First-principles data

crystal  symmetry  case  functional  result
Hg2P3Cl  C2/c  (001) surface, 3.7 Å film  PBE  E_vac − E_CBM 3.33 eV
TaSiC2  P3m1  P substituting for C (next to 3 Si and 1 Ta), 5.56% P  PBEsol  DOS within ~0.4 eV of E_F 0.333 states/eV per atom